LAK on r2SCAN geometries gives an O atom (bonded to 1 In, 1 Ga and 1 Zn; 2.52 Å from the defect) at interstitial H (charge -1; as H on metal; nearest metals Ga at 1.6 Å, Ga at 1.8 Å, Ga at 2.6 Å, Zn at 2.7 Å and Zn at 3.4 Å) in a-InGaZnO<sub>4</sub> (low density, 5.24 g/cc) (remark: such values missed their lab check; a learned potential made the glass; usually not the lowest form at this charge) a ¹⁷O QCC (C_Q) of 4.23 MHz. LAK on r2SCAN geometries predicts that an O atom (bonded to 2 In and 1 Zn; 2.47 Å from the defect) at an O vacancy holding two H (charge +2; as one H on metal and a hydroxyl; the missing O was bonded to 3 In; nearest metals In at 2.0 Å, In at 2.3 Å, In at 2.6 Å, In at 2.9 Å and In at 3.3 Å) in amorphous In-Ga-Zn oxide (In:Ga:Zn = 5:1:6) (remark: such values missed their lab check; a learned potential made the glass) has a ¹⁷O QCC (C_Q) of -4.73 MHz. LAK on r2SCAN geometries predicts that an O atom (bonded to 2 Ga and 1 Zn; 3.53 Å from the defect) at interstitial H (charge -1; as a hydroxyl; nearest metals Zn at 2.4 Å, Zn at 2.5 Å, In at 2.7 Å, Zn at 2.8 Å and Zn at 3.3 Å) in amorphous mixed oxide of indium, gallium and zinc in the atomic proportions 1:1:2 (remark: such values missed their lab check; a learned potential made the glass; metals trap two of the electrons, and in HSE06 such forms are almost never as stable as charge +1; includes a lasting rearrangement of the glass) has a ¹⁷O QCC (C_Q) of 2.97 MHz. HSE06 on r2SCAN geometries predicts that an O atom (bonded to 3 In and 1 Zn; 2.94 Å from the defect) at interstitial H (charge +1; as a hydroxyl; nearest metals In at 2.6 Å, Ga at 2.6 Å, In at 2.7 Å, Ga at 2.8 Å and In at 2.8 Å) in amorphous mixed oxide of indium, gallium and zinc in the atomic proportions 2:1:1 (remark: such values missed their lab check; a learned potential made the glass; the sign means little, as η is near 1) has a ¹⁷O QCC (C_Q) of 1.68 MHz. LAK on r2SCAN geometries gives an O atom (bonded to 2 In and 2 Zn; 3.62 Å from the defect) at interstitial H (charge -1; as a hydroxyl; nearest metals Ga at 2.5 Å, Zn at 2.6 Å, Zn at 2.6 Å, In at 2.6 Å and Zn at 2.7 Å) in amorphous In-Ga-Zn oxide (In:Ga:Zn = 1:1:4) (remark: such values missed their lab check; a learned potential made the glass; it may ionize in a larger cell; metals trap two of the electrons, and in HSE06 such forms are almost never as stable as charge +1) a ¹⁷O QCC (C_Q) of 1.61 MHz. DFT (r2SCAN) gives an O atom (bonded to 1 In, 1 Ga and 2 Zn at 1.83 to 2.26 Å) in amorphous mixed oxide of indium, gallium and zinc in the atomic proportions 2:1:2 (pristine structure from quench run 2) (remark: such values missed their lab check; a learned potential made the glass) a ¹⁷O QCC (C_Q) of -1.37 MHz and an asymmetry η<sub>Q</sub> of the quadrupole coupling tensor of 0.23. HSE06 on r2SCAN geometries predicts that an O atom (bonded to 1 In, 1 Ga and 1 Zn; 3.66 Å from the defect) at interstitial H (charge -1; as H on metal; nearest metals Zn at 1.8 Å, In at 1.9 Å, Ga at 2.7 Å, In at 3.2 Å and Ga at 3.2 Å) in amorphous In-Ga-Zn oxide (In:Ga:Zn = 1:3:2) (remark: such values missed their lab check; a learned potential made the glass; usually not the lowest form at this charge) has a ¹⁷O QCC (C_Q) of 5.67 MHz.